Task: estimate the hybrid DFT (HSE06) result for LaRh2B2C (#139) (lattice fixed to that of LaRh2B2N) (remark: without LO-TO splitting).
Answer: highest-frequency Γ mode without LO–TO splitting 1335 cm-1

Q: What does DFT (r2SCAN) give for Ba2CoO3 (#71)?
A: The softest optical mode frequency at q = 0 (negative if unstable) is 89.04 cm-1.